Calculations on the cubic intermetallic IrRhZnGa (110) surface (space group F-43m) (t_film = 4.2 Å) with v2-sregTM yield a work function Φ of 4.92 eV. Calculations on the (001) surface of Zr4TaN4 (space group I4/m) (6.9 Å film) with optPBE-vdW yield a work function Φ of 3.32 eV.